## rutile SnO2 (P42/mnm), Gd dopant on a Sn site
DD-RSH-CAM results
remark: a lower state may be missing; this method missed its lab check on levels
ZPL position for electron capture by a center of charge 0: 2.36 eV
Franck–Condon relaxation energy on electron trapping by the 0 charge state: 1.36 eV
mean phonon energy Eph for capture of an electron by the 0 charge state: 46 meV
lower bound on the HR factor for electron capture at charge 0: 29.3
classical barrier height Eb for radiationless electron capture at defect charge 0: 0.19 eV
emission peak energy for radiative electron capture in charge state 0: 1.00 eV